Calculations on 2H-GaP(10-10) (10.0 Å thick layer) with DFT-r2SCAN yield a ⟨dNN⟩ of 2.312 Å, an extent of the slab's atomic coordinates along the surface normal of 8.165 Å and a shortest interatomic distance of 2.245 Å. With r2SCAN+D3(BJ), we obtain for a sheet of 10H-PbI2 in P3m1 (2 layers) a ⟨dNN⟩ of 3.244 Å, a height difference Δz between the highest and lowest atoms of 10.85 Å and an average interlayer distance d of 7.093 Å. Calculations on a (0001) film of SnMg3 (around 10 angstroms thick, outermost magnesium swapped out for zinc) with DFT-PBEsol yield a ⟨dNN⟩ of 2.867 Å, a height difference Δz between the highest and lowest atoms of 7.821 Å and a minimum distance d_min from a substitution site to any atom in the rest of the slab of 2.916 Å. With DFT-PBE, we obtain for the (11-20) surface of InAlO3 in R3c (10.4 Å film) a ⟨dNN⟩ of 1.924 Å, an extent of the slab's atomic coordinates along the surface normal of 9.673 Å and a shortest interatomic distance of 1.809 Å. Calculations on Pt2Mo-type Ni2V(001) (3.8 Å thick layer) with DFT-PBEsol yield a ⟨dNN⟩ of 2.502 Å, an extent of the slab's atomic coordinates along the surface normal of 2.533 Å and a shortest interatomic distance of 2.502 Å. Calculations on tetragonal WGeSi(100) in I4mm (4.9 Å thick layer) with DFT-PBE yield a ⟨dNN⟩ of 2.526 Å, an extent of the slab's atomic coordinates along the surface normal of 3.630 Å and a shortest interatomic distance of 2.420 Å. With DFT-PBEsol, we obtain for the (11-20) surface of RbKCl2 in R-3m (11.3 Å film) a ⟨dNN⟩ of 3.092 Å, an extent of the slab's atomic coordinates along the surface normal of 8.998 Å and a shortest interatomic distance of 3.013 Å. With DFT-PBEsol, we obtain for orthorhombic TiO2(001) in Pnma (9.0 Å thick layer) a ⟨dNN⟩ of 1.838 Å, an extent of the slab's atomic coordinates along the surface normal of 7.738 Å and a shortest interatomic distance of 1.784 Å. With DFT-PBEsol, we obtain for the (001) surface of Y2Al3As2 in C2/m (7.0 Å film) a ⟨dNN⟩ of 2.745 Å, an extent of the slab's atomic coordinates along the surface normal of 5.051 Å and a shortest interatomic distance of 2.611 Å. Calculations on the (10-10) surface of CoNi2O3 in P-3m1 (5.0 Å film) with DFT-PBEsol yield a ⟨dNN⟩ of 1.817 Å, an extent of the slab's atomic coordinates along the surface normal of 5.538 Å and a shortest interatomic distance of 1.791 Å. With DFT-PBE, we obtain for the (10-10) surface of Pd6Ge2Si in P-62m (17.4 Å film) a ⟨dNN⟩ of 2.511 Å, an extent of the slab's atomic coordinates along the surface normal of 15.71 Å and a shortest interatomic distance of 2.422 Å. Calculations on orthorhombic WTa(100) in Cmmm (4.9 Å thick layer) with DFT-PBE yield a ⟨dNN⟩ of 2.664 Å, an extent of the slab's atomic coordinates along the surface normal of 2.900 Å and a shortest interatomic distance of 2.639 Å.